PtI2 on Pt(111) / rev-vdW-DF2 / nearest-neighbor distance from adsorbate Pt to surface Pt 2.60 Å / smallest bond length between I of the adsorbate and Pt of the surface 2.67 Å / d(Pt–I) in the adsorbate 2.62 Å